Computed values

Q: What does TASK give for an O vacancy near the interface of amorphous La2O3 on amorphous SiO2 (1.5 Å into the amorphous La2O3 from interface 2, at a site bonded to 4 La) (remark: one site in one model; a nearby site is lower; a lower state of another sort isn't counted; not converged with the cell's size; the same calculation in HSE06 missed its lab check)?
A: The ε(+1/0) − E_VBM, a-La2O3 is 3.34 eV.